First-principles data

| crystal | symmetry | system | theory | remark | result |
|---|---|---|---|---|---|
| gaseous Si(OMe)2(Me-amd) | - | name: (N,N'-dimethylacetamidinato)dimethoxosilicon | ωB97M-V//ωB97X-D3(BJ) | not checked against measurements | adiabatic ionization potential 4.25 eV |
| single Zr_Co substitutional defect in the first atomic layer of ferromagnetic Co(0001) | - | - | rev-vdW-DF2 | this method missed its lab check on pure metals | E_sub (Zr from Zr(s), Co to FM Co(s)) -0.85 eV; energy change on moving the impurity to this site from an equivalent site 4.0 Å below the surface -1.14 eV |
| a-Ta2O5 (4.7 OH/nm²) | - | O atom (in C3H7AlO; bonded to C and Al) of the adsorbed product of the step O-H* + O-AlMe(OiPr)* → (O)2Al(OiPr)* + CH4 (earlier: AlMe2(OiPr) monomer binds at O-H and loses Me as CH4), at a coverage of 0.79/nm² | PBEsol ΔSCF on r2SCAN+rVV10 geometries | not checked against measurements; one small patch, and a learned potential made the glass; the surface is metastable, as it has a lower form; the product may have lower forms | O 1s BE shift (ref. O bound to C and Al in DMAI vapor) -0.76 eV |
| hydroxylated monoclinic HfO2(-111), with 2.3 terminal OH and 2.3 bridging OH per nm² | - | band of the Hf-O stretch of O bonded to two Hf (mixed with the antisymmetric Hf-O stretch of O bonded to four Hf; one mode per cell) at the reacting site after the step O-H* + Hf(OMe)4 → O-Hf(OMe)3* + MeOH, 1.3 nm² cell | r2SCAN+rVV10 | such values missed their lab check in r2SCAN+rVV10; the product may have lower forms | harmonic frequency 547 1/cm; harmonic frequency of the deuterated isotopologue (D replacing H) 534 1/cm |
| polar orthorhombic (Pca21) ZrO2 with La on 6.25% of the cation sites and compensating vacancies on 1.56% of the O sites | - | (111) film at -2% biaxial strain, one quasi-random Zr30La2O63 cell, uniform polarization reversal with the polar and spacer layers swapping roles | r²SCAN | the same calculation in r2SCAN+rVV10 missed its lab check; real films switch at far lower fields | forward intrinsic coercive field (maximum-slope estimate from the switching path) 4.6 MV/cm; intrinsic coercive field for backward switching, from the steepest slope of the energy path 2.0 MV/cm |
| PdCl2 bulk | Pnnm | etch reaction PdCl2(s) + 2 NMe3(g) → PdCl2(NMe3)2(g) | rev-vdW-DF2//r2SCAN+rVV10 | only r2SCAN+rVV10 has a lab check's verdict | energy change of the overall reaction per etched atom -0.73 eV |
| gaseous Zn(SH) | - | name: (sulfanyl)zinc | binary-encounter-Bethe (BEB) theory on G0W0 levels//ωB97X-D3(BJ) | not checked against measurements | position of the maximum in the electron ionisation cross-section 64 eV |
| bare θ-TaN(0001), ending in Ta | - | surface Ta atom (bonded to H and 3 N, and to O of the adsorbate; level with the adsorbate-free surface's top heavy atom; one of 2 alike) beside reacted EtOH (split into C2H5O (on Ta) and H (on Ta)), at a coverage of 1.12/nm² | r2SCAN+rVV10 | the surface is metastable, as it has a lower form; other products may be lower | Ta–H bond length 2.06 Å; distance from Ta to its nearest bonded N neighbour 2.23 Å; maximum Ta–N bond length 2.25 Å; Ta–O bond length to the adsorbate 2.26 Å |
| TaB2 | P6/mmm | Hf on Ta's site | PBEsol on r2SCAN geometries | not checked against measurements | defect formation energy of dissolved Hf, chemical potentials fixed by bulk Hf and bulk Ta -1.17 eV |
| amorphous gallium zinc oxide (Ga:Zn = 1:2 in atomic ratio) with interstitial oxygen | - | site hosting a peroxide anion at net defect charge 0, cation–O distances 1.89 Å (Ga) and 1.98 Å (Zn) for one atom, 1.96 and 1.98 Å (both Zn) for the other, electron chemical potential at the CBM, ½O2 reference state | DD-PBE0 | a learned potential made the glass; not checked against measurements, and a related check on crystals missed; one site in one model; includes a lasting rearrangement of the glass | E_form, charge state -2 -3.30 eV |
| H-terminated diamond(111) | - | neutral S atom on C's site, 0.88 nm² surface cell | r2SCAN+rVV10 | a carrier lies partly on the slab's underside; its electronic state is in doubt | S Bader charge (4th atomic layer) 0.59 e; Bader charge of the S atom (in the eighth atomic layer) 0.56 e |
| Ti3AlC–monoclinic HfO2–Ti3AlC junction with all three layers (001)-oriented | - | C atom (bonded to 5 Ti at 2.00 to 2.11 Å; 2.0 Å from the defect's centre; 2.2 Å into the electrode from the electrode's other outer plane) at a Ti vacancy (4.1 Å into the electrode from the electrode's outer plane) in a stack | LAK ΔSCF on r2SCAN geometries | atoms' shifts narrowly missed their lab check; one small model of the interface; the stack's own moments are left out | C 1s BE (vs. EF, calibrated to one measured line) 281.55 eV; C 1s core-level shift relative to the mean binding energy inside the defect-free electrode -0.45 eV |